Simulation summary

When oxygen vacancy with incorporated fluorine near the interface between amorphous SiO<sub>2</sub> and the amorphous InGaZnO<sub>4</sub> beneath it (1.3 Å into the amorphous InGaZnO4 from interface 1) is calculated with HSE06 (remark: one site in one model; a lower structure may be missing; not checked against measurements), the binding energy (positive if bound) relative to interstitial F 5.1 Å into the amorphous InGaZnO4 (Fermi level at the VBM of amorphous InGaZnO4) is 1.83 eV and the binding energy (positive if bound) relative to interstitial F 5.1 Å into the amorphous InGaZnO4 (Fermi level at mid-gap of amorphous InGaZnO4) is 1.83 eV.